Simulation summary

compound; space group; functional; bulk modulus K [GPa]
SnSiO4; F-43m, cubic; rigid-ion Morse (force field); 98
PdZrS4; P2/m, monoclinic; rVV10; 40